Computed values

We ran DFT (r2SCAN) on alpha-V2O5 [Pmmn] and found that its D<sub>calc</sub> is 3.39 g/cm^3, its decomposition energy ΔE<sub>d</sub> (compound minus competing phases) is 12 meV per atom and its cohesive energy is 5.83 eV atom⁻¹. As measured, it has a density of 3.357 g/cm³ (rhombic, 291 K) and a cohesive energy of 3802 kJ/mol (orthorhombic, atomization energy at 0 K).
We ran DFT (r2SCAN) on orthorhombic Ta<sub>3</sub>TiSi<sub>2</sub> [Cmmm] and found that its D<sub>calc</sub> is 11.30 g/cm^3, its decomposition energy ΔE<sub>d</sub> (compound minus competing phases) is -10 meV per atom, its cohesive energy is 6.97 eV atom⁻¹ and its DOS at E<sub>F</sub> is 0.61 per eV per atom.